Task: estimate the HSE06 result for C10H8O2 [P21].
Answer: calculated direct gap Eg^dir 3.86 eV and calculated fundamental gap including spin–orbit effects 3.70 eV

Q: What does r2SCAN+U give for FeAu2InO6 [C2/c]?
A: The bulk modulus divided by modulus of rigidity is 3.63, the vl is 5.08 km s⁻¹, the transverse wave speed cT is 2.28 km s⁻¹, the mean sound speed is 2.57 km s⁻¹, the Debye temperature TD is 334 K and the κ_min is 1.0 W/m·K.

Q: What does r2SCAN + spin-orbit coupling give for C6H14N2O9 [C2/c]?
A: The SOC-induced valence-band spin splitting is 0.00 meV, the linear spin-splitting coefficient for holes is 0.00 eV Å, the spin-orbit-induced spin splitting in the conduction band is 0.00 meV and the spin-splitting parameter α of the conduction band is 0.00 eV Å.

Q: What does r2SCAN give for rubidium pentafluoroaluminate [P4/mmm]?
A: The K0 is 30 GPa.